Calculated properties

amorphous In-Ga-Zn oxide (In:Ga:Zn = 5:1:6), H atom (neighbours Zn at 1.82 Å (which has 4 O), Zn at 1.83 Å (3 O), In at 2.23 Å (5 O); nearest O at 2.44 and 2.50 Å; H at 2.23 Å) at an O vacancy holding two H (charge 0; as two H on metals; the missing O was bonded to 1 In and 3 Zn; nearest metals Zn at 1.9 Å, Zn at 1.9 Å, In at 2.1 Å, Zn at 2.2 Å and In at 3.6 Å) by HSE06 on r²SCAN geometries (remark: such values missed their lab check, which had only other elements; a learned potential made the glass) → ²H NMR quadrupolar coupling parameter C_Q 0.041 MHz, quadrupolar asymmetry parameter ηQ 0.70
amorphous Ga2O3, H atom (of a hydroxyl; nearest O at 0.968 and 2.42 Å; its O has Ga at 1.92 Å (which has 4 O), Ga at 1.93 Å (5 O)) at interstitial H (charge +1; as a hydroxyl; nearest metals Ga at 2.5 Å, Ga at 2.6 Å, Ga at 2.9 Å, Ga at 3.0 Å and Ga at 3.3 Å) by HSE06 on r²SCAN geometries (remark: such values missed their lab check, which had only other elements; a learned potential made the glass) → ²H NMR quadrupolar coupling parameter C_Q 0.290 MHz, quadrupolar asymmetry parameter ηQ 0.07
amorphous oxide of Ga and Zn in the atomic ratio 2:1, H atom (neighbours Ga at 1.58 Å (which has 3 O); nearest O at 2.62 and 2.75 Å) at an O vacancy holding one H (charge +1; as H on metal; the missing O was bonded to 2 Ga and 1 Zn; nearest metals Ga at 1.8 Å, Zn at 2.2 Å, Ga at 2.8 Å, Ga at 3.1 Å and Ga at 3.3 Å) by r²SCAN (remark: such values missed their lab check, which had only other elements; a learned potential made the glass) → ²H NMR quadrupolar coupling parameter C_Q 0.071 MHz, quadrupolar asymmetry parameter ηQ 0.04
amorphous multicomponent oxide with In, Ga and Zn cations in a mole ratio of 2:1:2, H atom (of a hydroxyl; nearest O at 1.001 and 1.61 Å; its O has Zn at 1.94 Å (which has 4 O), Ga at 2.14 Å (5 O), In at 2.25 Å (4 O)) at interstitial H (charge -1; as a hydroxyl; nearest metals Zn at 2.4 Å, Ga at 2.5 Å, Ga at 2.6 Å, In at 2.8 Å and Ga at 2.8 Å) by LAK on r²SCAN geometries (remark: such values missed their lab check, which had only other elements; a learned potential made the glass; the structure isn't a minimum in HSE06; it may ionize in a larger cell; metals trap two of the electrons, and in HSE06 such forms are almost never as stable as charge +1; includes a lasting rearrangement of the glass) → ²H NMR quadrupolar coupling parameter C_Q 0.183 MHz, quadrupolar asymmetry parameter ηQ 0.05
low-density amorphous structure of InGaZnO4 at 4.75 grams per cubic centimetre, H atom (of a hydroxyl; nearest O at 1.002 and 1.61 Å; its O has Ga at 1.96 Å (which has 3 O), Ga at 2.17 Å (5 O), In at 2.22 Å (5 O)) at an O vacancy holding two H (charge +2; as one H on metal and a hydroxyl; the missing O was bonded to 1 Ga and 2 Zn; nearest metals Ga at 1.8 Å, Zn at 2.5 Å, Zn at 2.8 Å, In at 3.1 Å and Ga at 3.7 Å) by HSE06 on r²SCAN geometries (remark: such values missed their lab check, which had only other elements; a learned potential made the glass) → ²H NMR quadrupolar coupling parameter C_Q 0.186 MHz, quadrupolar asymmetry parameter ηQ 0.02
amorphous multicomponent oxide with In, Ga and Zn cations in a mole ratio of 1:2:1, H atom (neighbours Ga at 1.66 Å (which has 4 O), Ga at 1.75 Å (4 O); nearest O at 2.35 and 2.40 Å) at an O vacancy holding one H (charge -1; as H on metal; the missing O was bonded to 1 In, 2 Ga and 1 Zn; nearest metals Ga at 1.8 Å, In at 2.0 Å, In at 2.2 Å, Zn at 2.5 Å and In at 3.2 Å) by HSE06 on r²SCAN geometries (remark: such values missed their lab check, which had only other elements; a learned potential made the glass; the structure isn't a minimum in HSE06; metals trap two of the electrons, and in HSE06 such forms are almost never as stable as charge +1) → ²H NMR quadrupolar coupling parameter C_Q 0.092 MHz, quadrupolar asymmetry parameter ηQ 0.12
amorphous multicomponent oxide with In, Ga and Zn cations in a mole ratio of 3:1:1, H atom (neighbours In at 1.96 Å (which has 5 O), In at 2.03 Å (5 O); nearest O at 2.72 and 2.75 Å) at interstitial H (charge -1; as H on metal; nearest metals In at 2.0 Å, In at 2.0 Å, In at 2.8 Å, In at 2.9 Å and In at 3.0 Å) by r²SCAN (remark: such values missed their lab check, which had only other elements; a learned potential made the glass; usually not the lowest form at this charge; includes a lasting rearrangement of the glass) → ²H NMR quadrupolar coupling parameter C_Q 0.047 MHz, quadrupolar asymmetry parameter ηQ 0.12
amorphous multicomponent oxide with In, Ga and Zn cations in a mole ratio of 10:1:1, H atom (neighbours In at 1.85 Å (which has 3 O), In at 1.95 Å (4 O); nearest O at 2.51 and 2.51 Å) at an O vacancy holding two H (charge 0; as two H on metals; the missing O was bonded to 3 In; nearest metals In at 1.7 Å, In at 2.3 Å, In at 2.3 Å, In at 3.1 Å and In at 3.6 Å) by LAK on r²SCAN geometries (remark: such values missed their lab check, which had only other elements; a learned potential made the glass) → ²H NMR quadrupolar coupling parameter C_Q 0.050 MHz, quadrupolar asymmetry parameter ηQ 0.23
amorphous multicomponent oxide with In, Ga and Zn cations in a mole ratio of 4:2:3, H atom (of a hydroxyl; nearest O at 0.977 and 2.10 Å; its O has In at 2.17 Å (which has 5 O), In at 2.32 Å (6 O), In at 2.43 Å (5 O)) at an O vacancy holding two H (charge +2; as one H on metal and a hydroxyl; the missing O was bonded to 3 In; nearest metals In at 2.1 Å, In at 2.5 Å, Zn at 2.8 Å, In at 2.9 Å and Zn at 3.4 Å) by LAK on r²SCAN geometries (remark: such values missed their lab check, which had only other elements; a learned potential made the glass) → ²H NMR quadrupolar coupling parameter C_Q 0.263 MHz, quadrupolar asymmetry parameter ηQ 0.03
amorphous multicomponent oxide with In, Ga and Zn cations in a mole ratio of 2:2:1, H atom (of a hydroxyl; nearest O at 0.971 and 2.05 Å; its O has Ga at 1.91 Å (which has 5 O), Zn at 2.08 Å (5 O)) at interstitial H (charge +1; as a hydroxyl; nearest metals Ga at 2.4 Å, Zn at 2.5 Å, Ga at 2.5 Å, Ga at 2.8 Å and In at 2.9 Å) by r²SCAN (remark: such values missed their lab check, which had only other elements; a learned potential made the glass; includes a lasting rearrangement of the glass) → ²H NMR quadrupolar coupling parameter C_Q 0.269 MHz, quadrupolar asymmetry parameter ηQ 0.03
amorphous oxide of Ga and Zn in the atomic ratio 1:2, H atom (neighbours Zn at 1.60 Å (which has 3 O), Zn at 1.76 Å (3 O); nearest O at 2.60 and 2.72 Å) at interstitial H (charge -1; as H on metal; nearest metals Zn at 1.6 Å, Zn at 1.8 Å, Zn at 2.8 Å, Zn at 3.2 Å and Ga at 3.3 Å) by HSE06 on r²SCAN geometries (remark: such values missed their lab check, which had only other elements; a learned potential made the glass; usually not the lowest form at this charge; includes a lasting rearrangement of the glass) → ²H NMR quadrupolar coupling parameter C_Q 0.059 MHz, quadrupolar asymmetry parameter ηQ 0.56
amorphous multicomponent oxide with In, Ga and Zn cations in a mole ratio of 1:1:4, H atom (of a hydroxyl; nearest O at 1.004 and 1.61 Å; its O has In at 2.27 Å (which has 6 O), In at 2.32 Å (6 O), In at 2.44 Å (5 O)) at interstitial H (charge -1; as a hydroxyl; nearest metals Ga at 2.5 Å, In at 2.5 Å, In at 2.6 Å, In at 2.7 Å and Zn at 2.8 Å) by LAK on r²SCAN geometries (remark: such values missed their lab check, which had only other elements; a learned potential made the glass; it may ionize in a larger cell; metals trap two of the electrons, and in HSE06 such forms are almost never as stable as charge +1; includes a lasting rearrangement of the glass) → ²H NMR quadrupolar coupling parameter C_Q 0.176 MHz, quadrupolar asymmetry parameter ηQ 0.10
amorphous multicomponent oxide with In, Ga and Zn cations in a mole ratio of 2:1:3, H atom (neighbours Ga at 1.82 Å (which has 4 O), In at 1.88 Å (5 O); nearest O at 2.37 and 2.42 Å; H at 1.58 Å) at an O vacancy holding two H (charge +2; as one H on metal and a hydroxyl; the missing O was bonded to 1 In and 3 Zn; nearest metals Zn at 1.7 Å, Zn at 2.2 Å, Zn at 2.2 Å, In at 2.5 Å and Zn at 3.0 Å) by HSE06 on r²SCAN geometries (remark: such values missed their lab check, which had only other elements; a learned potential made the glass) → ²H NMR quadrupolar coupling parameter C_Q 0.068 MHz, quadrupolar asymmetry parameter ηQ 0.28
amorphous multicomponent oxide with In, Ga and Zn cations in a mole ratio of 1:1:2, H atom (of a hydroxyl; nearest O at 0.967 and 2.61 Å; its O has Zn at 2.14 Å (which has 5 O), In at 2.18 Å (6 O), In at 2.37 Å (6 O)) at interstitial H (charge +1; as a hydroxyl; nearest metals Zn at 2.5 Å, Zn at 2.6 Å, In at 2.7 Å, In at 2.8 Å and Ga at 2.9 Å) by LAK on r²SCAN geometries (remark: such values missed their lab check, which had only other elements; a learned potential made the glass; includes a lasting rearrangement of the glass) → ²H NMR quadrupolar coupling parameter C_Q 0.302 MHz, quadrupolar asymmetry parameter ηQ 0.03
amorphous multicomponent oxide with In, Ga and Zn cations in a mole ratio of 1:3:6, H atom (of a hydroxyl; nearest O at 0.970 and 2.25 Å; its O has Zn at 1.98 Å (which has 4 O), In at 2.13 Å (5 O)) at an O vacancy holding two H (charge +2; as one H on metal and a hydroxyl; the missing O was bonded to 1 Ga and 3 Zn; nearest metals Ga at 1.8 Å, Zn at 2.1 Å, Zn at 2.3 Å, Zn at 2.8 Å and Zn at 3.3 Å) by r²SCAN (remark: such values missed their lab check, which had only other elements; a learned potential made the glass; the structure isn't a minimum in HSE06) → ²H NMR quadrupolar coupling parameter C_Q 0.286 MHz, quadrupolar asymmetry parameter ηQ 0.09
amorphous multicomponent oxide with In, Ga and Zn cations in a mole ratio of 1:3:2, H atom (neighbours Ga at 1.69 Å (which has 3 O), In at 1.99 Å (4 O); nearest O at 2.69 and 2.77 Å) at an O vacancy holding two H (charge +2; as one H on metal and a hydroxyl; the missing O was bonded to 2 In, 1 Ga and 1 Zn; nearest metals Ga at 1.7 Å, In at 2.2 Å, Zn at 2.6 Å, In at 2.7 Å and Ga at 3.7 Å) by LAK on r²SCAN geometries (remark: such values missed their lab check, which had only other elements; a learned potential made the glass) → ²H NMR quadrupolar coupling parameter C_Q 0.064 MHz, quadrupolar asymmetry parameter ηQ 0.30